{"formula": "NbZrN2", "sg": "No. 187", "xc": "PBEsol", "D(E) averaged from about 0.2 eV below to about 0.2 eV above EF [states/eV per atom]": 0.377, "average Fermi velocity [10⁵ m/s]": 4.322}
{"formula": "LuS", "case": "film, in (001) orientation,, with a thickness of about 11 Å", "xc": "r2SCAN", "D(E) averaged from about 0.2 eV below to about 0.2 eV above EF [states/eV per atom]": 0.426}
{"formula": "NiCdZnSn", "sg": "P3m1", "case": "(11-20) surface, 8.4 Å film", "xc": "PBEsol", "remark": "doubtful", "D(E) averaged from about 0.2 eV below to about 0.2 eV above EF [states/eV per atom]": 0.451}
{"formula": "TiP(11-20)", "sg": "No. 194", "case": "film 3.5 angstroms in thickness", "xc": "LDA", "D(E) averaged from about 0.2 eV below to about 0.2 eV above EF [states/eV per atom]": 0.576}
{"formula": "NbTaC2", "sg": "P4/mmm", "case": "(110) surface, 11.2 Å film", "xc": "LDA", "D(E) averaged from about 0.2 eV below to about 0.2 eV above EF [states/eV per atom]": 0.366}
{"formula": "SnGe", "sg": "Pmna", "xc": "PBEsol", "D(E) averaged from about 0.2 eV below to about 0.2 eV above EF [states/eV per atom]": 0.102}
{"formula": "HfTi2(110)", "sg": "No. 12", "case": "film 8.6 angstroms in thickness", "xc": "PBE", "D(E) averaged from about 0.2 eV below to about 0.2 eV above EF [states/eV per atom]": 1.326}
{"formula": "MoReS4", "sg": "No. 59", "case": "2D form, layer count 4", "xc": "PBE", "D(E) averaged from about 0.2 eV below to about 0.2 eV above EF [states/eV per atom]": 0.459}